Computed values

Formula, Space group, Case, Theory, Remark, Result
orthorhombic Al3 Ir2, Immm, start: r²SCAN, G₀W₀@r2SCAN, -, G0W0 quasiparticle weight at the Fermi level (r2SCAN starting point) 0.74; reduction in band dispersion at E_F by G₀W₀ corrections to r²SCAN -6 %; width of the occupied bands in r²SCAN-based single-shot GW 12.12 eV
hexagonal N2 Sc1 Zr1, P6_3/mmc, "wavelength: 633, thickness: 10", DFT-PBEsol, -, absolute reflectance anisotropy between polarizations at 633 nm 0 points
Pt5BeSi2, P4/nmm, -, DFT-r2SCAN, -, pressure coefficient of the highest zone-center phonon frequency 3.82 cm⁻¹ per GPa; Grüneisen constant of the highest-wavenumber vibration at the Brillouin zone centre 1.74; Raman pressure coefficient ∂ω/∂p (highest-frequency Raman line) 3.39 cm⁻¹ per GPa; γ_min for Γ-point modes with ω > 50 cm⁻¹ 1.40; bulk modulus K under hydrostatic loading 223 GPa; maximum zone-center phonon frequency without the nonanalytic correction 491 cm^-1
cubic lithium metaaluminate, Ia-3d, -, DFT-r2SCAN, without LO-TO splitting, top zone-centre optical mode 939 cm^-1